First-principles data

Calculations on ordered AlSe0.5S0.5 (P-3m1) (using the Ga2SeS cell parameters) with PBE+D3(BJ) yield a bulk elastic modulus of 35 GPa.

Calculations on InScN2 (R3m) with PET-MAD-S 1.6+D3(BJ) (machine-learned potential) yield an average volume per atom of 14.9 A^3/atom.